Within PET-OMAD-S+D3(BJ) (machine-learned potential), AlGeP (P3m1) is found to have an elastic constant C44 of 36.54 GPa, a Poisson's ratio from the Hill-averaged bulk and shear moduli of 0.277, a Vickers hardness predicted by an empirical model of 6.335 GPa, an isotropic aggregate V_P of 6.234 km s⁻¹, a S-wave velocity of the polycrystalline material of 3.465 km s⁻¹ and a Debye characteristic temperature from elastic data of 418.5 K.
Fe on the Ni site (FeNi) in NiAgCu2Al6 (P3m1) (1 in every 4 substituted) was studied in DFT-r2SCAN, where its a-axis length equals 4.152 angstrom, its c equals 10.02 angstrom, its average distance from the dopant site to its 11 nearest neighbors equals 2.578 angstrom and its ΔV_atom/V_atom equals -0.057 %.
Within r2SCAN+SOC, chalcopyrite BeGeN2(110) (4.4 Å thick film) (remark: doubtful: it includes the strain energy of another functional's geometry) is found to have a surface energy per unit area of 2.43 J/m2.
Ge on the As site (GeAs) in MnPd5As (P4/mmm) (1 in every 4 substituted) was studied in DFT-PBEsol, where its electronic density of states near the Fermi level (within about 0.4 eV) equals 0.367 states/eV per atom, its degree of spin polarisation around E_F equals 35.09 %, its net magnetic moment of the simulation cell (spin only) equals 17.1 μB and its maximum local spin moment equals 3.980 μB.
Mn substituting for Ru (14-fold site) in Ru2PtNiAl4 (P4mm) (1 in 8) was studied in DFT-r2SCAN, where its ΔE_sub equals 0.61 eV.
Within DFT-PBEsol, a neutral Si vacancy (VSi) in Ti5Si3O (P6_3/mcm) (36-atom simulation cell, with respect to the elemental phases) is found to have a ΔE_f of 3.54 eV.
Within DFT-PBEsol, a neutral Ir-on-Zn antisite (IrZn) in Fe2IrZn (Cmmm) (cell size N_atoms = 32) is found to have an electronic density of states near the Fermi level (within about 0.4 eV) of 0.940 states/eV per atom, a degree of spin polarisation around E_F of -15.05 %, a net magnetic moment of the simulation cell (spin only) of 38.72 μB and a maximum local spin moment of 2.370 μB.
Within vdW-DF, neutral Cu in an interstitial position (Cu(i)) in MnIn2SnO6 (R-3) (cell size N_atoms = 30) (remark: not the ground state) is found to have an electronic density of states near the Fermi level (within about 0.4 eV) of 0.065 states/eV per atom, a degree of spin polarisation around E_F of -25.78 %, a net magnetic moment of the simulation cell (spin only) of 14.92 μB and a maximum local spin moment of 4.475 μB.